[DFT-r2SCAN] HfIrPdGa (F-43m, No. 216): ⟨V_Bader⟩(Hf) = 12.1 Å³, ⟨V_Bader⟩(Ir) = 21.7 Å³, ⟨V_Bader⟩(Pd) = 17.2 Å³, ⟨V_Bader⟩(Ga) = 12.8 Å³
[DFT-r2SCAN] MnPd14In (P4/mmm): ⟨V_Bader⟩(Mn) = 10.9 Å³, ⟨V_Bader⟩(Pd) = 15.6 Å³, ⟨V_Bader⟩(In) = 13.9 Å³
[DFT-r2SCAN] Ca3PtGa3Si2 (P-62m, No. 189): ⟨V_Bader⟩(Ca) = 13.2 Å³, ⟨V_Bader⟩(Pt) = 27.2 Å³, ⟨V_Bader⟩(Ga) = 18.4 Å³, ⟨V_Bader⟩(Si) = 27.7 Å³
[DFT-r2SCAN] Ag2S (silver sulfide) (P4/nmm, No. 129): ⟨V_Bader⟩(Ag) = 22.0 Å³, ⟨V_Bader⟩(S) = 23.7 Å³
[DFT-r2SCAN] WFeCo (Imma, No. 74): ⟨V_Bader⟩(W) = 15.7 Å³, ⟨V_Bader⟩(Fe) = 10.6 Å³, ⟨V_Bader⟩(Co) = 11.1 Å³
[DFT-r2SCAN] CaUPd6 (P4/mmm, No. 123): ⟨V_Bader⟩(Ca) = 11.7 Å³, ⟨V_Bader⟩(U) = 17.5 Å³, ⟨V_Bader⟩(Pd) = 18.2 Å³
[DFT-r2SCAN] MgGa5 (C2/m, No. 12): ⟨V_Bader⟩(Mg) = 6.5 Å³, ⟨V_Bader⟩(Ga) = 20.5 Å³
[DFT-r2SCAN] MgZnMn4S8 (I-4m2, No. 119): ⟨V_Bader⟩(Mg) = 6.2 Å³, ⟨V_Bader⟩(Zn) = 13.8 Å³, ⟨V_Bader⟩(Mn) = 10.0 Å³, ⟨V_Bader⟩(S) = 25.4 Å³
[DFT-r2SCAN] Y3Mg3CuAg2 (P-62m): ⟨V_Bader⟩(Y) = 18.5 Å³, ⟨V_Bader⟩(Mg) = 9.6 Å³, ⟨V_Bader⟩(Cu) = 41.1 Å³, ⟨V_Bader⟩(Ag) = 39.8 Å³
[DFT-r2SCAN] Ca2GaRhO5 (Cmc21, No. 36): ⟨V_Bader⟩(Ca) = 11.4 Å³, ⟨V_Bader⟩(Ga) = 7.9 Å³, ⟨V_Bader⟩(Rh) = 12.4 Å³, ⟨V_Bader⟩(O) = 12.5 Å³
[DFT-r2SCAN] Na8SnP4 (Fd-3m, No. 227): ⟨V_Bader⟩(Na) = 11.0 Å³, ⟨V_Bader⟩(Sn) = 20.7 Å³, ⟨V_Bader⟩(P) = 50.0 Å³
[r2SCAN+rVV10] Ba2MgSbAs (Cmc21, No. 36): ⟨V_Bader⟩(Ba) = 30.0 Å³, ⟨V_Bader⟩(Mg) = 8.3 Å³, ⟨V_Bader⟩(Sb) = 60.6 Å³, ⟨V_Bader⟩(As) = 45.1 Å³